Simulation summary

Calculations on BaNi9P5(10-13) (space group P6_3/mmc) (spin polarization neglected) with r2SCAN yield a surface energy per unit area of 1.42 J/m².

With r2SCAN, we obtain for Al2As10Au3GaLi10Zn4(11-1) (space group C2) a surface energy per unit area of 0.54 J/m².